Computed values

DFT-PBEsol run on ordered Mo0.5W0.5Pt2 (C2/m) finished: near-Fermi-level density of states (DOS, window half-width ≈ 0.4 eV) = 0.542 states/eV per atom, alloy formation enthalpy from the Immm parent compounds WPt2 and MoPt2 = -1.965 meV per atom
DFT-r2SCAN run on Ta2Si (I4/mcm), point defect Zn_Si, 1 out of 8 finished: near-Fermi-level density of states (DOS, window half-width ≈ 0.4 eV) = 0.539 states/eV per atom